Computed values

Calculations on a film, in (11-20) orientation, of Ga4AlN2P3 (~7 Å thick, indexed on the ordered crystal's axes, outermost P replaced by Sb) with HSE yield an electron affinity of 3.60 eV. Calculations on the (001) face of CsAuSe3 (cesium gold selenide) (space group No. 15) (film 10.6 angstroms in thickness) with HISS+SOC yield an electron affinity of 3.04 eV. With DFT-LDA, we obtain for the (100) face of Sc2InN3 (scandium indium nitride) (space group No. 59) (film 9.6 angstroms in thickness) an electron affinity of 4.06 eV. With LAK, we obtain for the (010) face of MgHg2SeTe2 (space group No. 8) (film 9.0 angstroms in thickness) an electron affinity of 4.01 eV. Calculations on the (10-10) face of Ca2CdO3 (calcium cadmium oxide) (space group No. 164) (film 5.9 angstroms in thickness) with HSE yield an electron affinity of 2.71 eV. Calculations on the (001) face of aluminium phosphide (AlP) (space group No. 136) (film 15.6 angstroms in thickness) with WC yield an electron affinity of 3.86 eV. With r²SCAN+rVV10, we obtain for the (100) face of La2TaN3O (space group No. 71) (film 7.9 angstroms in thickness) an electron affinity of 1.70 eV. Calculations on the (100) face of Al2BAs3 (space group No. 119) (film 3.8 angstroms in thickness) with GGA-PBEsol yield an electron affinity of 3.93 eV. Calculations on the (100) face of Na3Tl2Br5 (sodium thallium bromide) (space group No. 12) (film 6.3 angstroms in thickness) with GGA-PBEsol yield an electron affinity of 3.02 eV. With HSEsol, we obtain for a free-standing 2D crystal of TlCuS (thallium copper sulfide) (space group No. 129) (number of layers: 2) an electron affinity of 2.53 eV. Calculations on the (010) face of CsPdBr3 (cesium palladium bromide) (space group No. 12) (film 21.4 angstroms in thickness) with DFT-LDA yield an electron affinity of 4.96 eV. With HISS, we obtain for the (001) surface of KAuS3 (space group C2/c) (6.9 Å film) an electron affinity of 2.43 eV.